Calculated properties

crystal, case, method, remark, result
decomposition step of surface-bound cyclic CH₂CH₂CH₂CH₂CH₂CH to cyclic CH₂CH₂CH₂CH₂CHCH plus adsorbed H on Si/Ti-terminated Ti₅Si₃(0001), -, rev-vdW-DF2, the program warned about an electronic state, "C–H distance in the transition state, breaking bond 1.81 Å; imaginary frequency of the transition state (magnitude, rigid slab) 477 cm-1; total net Bader charge of the adsorbed species in the TS geometry -1.06 e; E_ZPE(TS) − E_ZPE(IS) -0.19 eV"
reaction Ru(acac)2(CO)2* → Ru(CH3C(O)CHC(CH2)O)(acac)(CO)2* + H* on Ru(10-15) precovered with 8.9 H per nm², "1.69 nm² cell, acac: acetylacetonate", rev-vdW-DF2, -, "C–H distance in the transition state, breaking bond 1.46 Å; imaginary frequency of the transition state (magnitude, rigid slab) 905 cm-1; total net Bader charge of the adsorbed species in the TS geometry -1.28 e; E_ZPE(TS) − E_ZPE(IS) -0.22 eV"
reaction Mo(CH2CHCH2)Cp(CO)2* → Mo(cyclo[CCHCHCHCH])(CH2CHCH2)(CO)2* + H* on Mo(321) precovered with 10.8 O per nm², supercell area of 1.67 nm², rev-vdW-DF2, "the barrier may be far too high, as the path may not begin at the reactant's lowest pose", "C–H distance in the transition state, breaking bond 1.47 Å; imaginary frequency of the transition state (magnitude, rigid slab) 974 cm-1; total net Bader charge of the adsorbed species in the TS geometry -1.64 e; E_ZPE(TS) − E_ZPE(IS) -0.23 eV"
reaction Ru(tmm)(CO)3* → Ru(CH2C(CH)CH2)(CO)3* + H* on Al-terminated RuAl(100) precovered with 6.2 CH3 per nm², "1.61 nm² cell, tmm: trimethylenemethane", rev-vdW-DF2, "the barrier may be too high, as the path starts above the reactants' lowest state; the barrier may be too low, as DFT didn't follow the whole path", "C–H distance in the transition state, breaking bond 1.75 Å; imaginary frequency of the transition state (magnitude, rigid slab) 790 cm-1; total net Bader charge of the adsorbed species in the TS geometry -1.35 e; E_ZPE(TS) − E_ZPE(IS) -0.22 eV"
cyclo[C(CH₂O)CHCHCHCH](ads) + O(ads) → cyclo[C(CHO)CHCHCHCH](ads) + OH(ads) on Pt(111), -, rev-vdW-DF2, -, "C–H distance in the transition state, breaking bond 1.29 Å; d_TS(H-O), forming bond 1.30 Å; imaginary frequency of the transition state (magnitude, rigid slab) 1172 cm-1; total net Bader charge of the adsorbed species in the TS geometry -0.70 e; E_ZPE(TS) − E_ZPE(IS) -0.16 eV"
the reaction CH2C(O)CHCC* + O* → CHC(O)CHCC* + OH* on Rh(100), -, rev-vdW-DF2, "the barrier may be too low, as DFT didn't follow the whole path", "C–H distance in the transition state, breaking bond 1.57 Å; d_TS(H-O), forming bond 1.11 Å; imaginary frequency of the transition state (magnitude, rigid slab) 608 cm-1; total net Bader charge of the adsorbed species in the TS geometry -1.45 e; E_ZPE(TS) − E_ZPE(IS) -0.11 eV"
CH₃C(O)₂CHC(CH)O(a) → CH₃C(O)₂CHC(C)O(a) + H(a) on the Ir(100) facet, -, rev-vdW-DF2, -, "C–H distance in the transition state, breaking bond 1.44 Å; imaginary frequency of the transition state (magnitude, rigid slab) 742 cm-1; total net Bader charge of the adsorbed species in the TS geometry -1.43 e; E_ZPE(TS) − E_ZPE(IS) -0.13 eV"
reaction Cu(CH3CH(CH2)CH3)* → Cu(CH3C(CH2)CH3)* + H* on Al/Cu-terminated η2-CuAl(001) (axes b < c < a), -, rev-vdW-DF2, "the barrier may be too low, as DFT didn't follow the whole path", "C–H distance in the transition state, breaking bond 1.47 Å; imaginary frequency of the transition state (magnitude, rigid slab) 751 cm-1; total net Bader charge of the adsorbed species in the TS geometry -0.72 e; E_ZPE(TS) − E_ZPE(IS) -0.13 eV"
the reaction CH3CH2CH2CH3* → CH3CH2CH2CH2* + H* on Si-terminated TiSi(210) (axes b < c < a), -, rev-vdW-DF2, -, "C–H distance in the transition state, breaking bond 1.71 Å; imaginary frequency of the transition state (magnitude, rigid slab) 920 cm-1; total net Bader charge of the adsorbed species in the TS geometry -0.60 e; E_ZPE(TS) − E_ZPE(IS) -0.20 eV"
the reaction CH3CH(CH2)CH3* → CH3C(CH2)CH3* + H* on Al-terminated θ-CuAl2(001) precovered with 8.2 N per nm², 1.46 nm² cell, rev-vdW-DF2, "the layer has a lower arrangement that the search missed; the surface itself rearranges; the layer rearranges into a higher form than its reference, and a lower one may exist; the search may have missed a lower arrangement of the layer; may include a further rebuilding of the surface", "C–H distance in the transition state, breaking bond 1.83 Å; imaginary frequency of the transition state (magnitude, rigid slab) 409 cm-1; total net Bader charge of the adsorbed species in the TS geometry -0.88 e; E_ZPE(TS) − E_ZPE(IS) -0.16 eV"
cleavage of CH₂CH* into CH₂C* + H* on a D0₂₃ ZrAl₃(110) slab terminated by Al, -, rev-vdW-DF2, -, "C–H distance in the transition state, breaking bond 1.65 Å; imaginary frequency of the transition state (magnitude, rigid slab) 865 cm-1; total net Bader charge of the adsorbed species in the TS geometry -2.04 e; E_ZPE(TS) − E_ZPE(IS) -0.18 eV"
splitting of chemisorbed CH₃CH(CH₃)CH₃ into adsorbed CH₃C(CH₃)CH₃ and a hydrogen adatom on Al-terminated NiAl(100), -, rev-vdW-DF2, -, "C–H distance in the transition state, breaking bond 1.59 Å; imaginary frequency of the transition state (magnitude, rigid slab) 1173 cm-1; total net Bader charge of the adsorbed species in the TS geometry -0.81 e; E_ZPE(TS) − E_ZPE(IS) -0.17 eV"
reaction Mo(N(CH3)2)2* → Mo(CH3NCH2)(N(CH3)2)* + H* on Si-terminated Mo5Si3(110), -, rev-vdW-DF2, -, "C–H distance in the transition state, breaking bond 1.59 Å; imaginary frequency of the transition state (magnitude, rigid slab) 812 cm-1; total net Bader charge of the adsorbed species in the TS geometry -0.34 e; E_ZPE(TS) − E_ZPE(IS) -0.14 eV"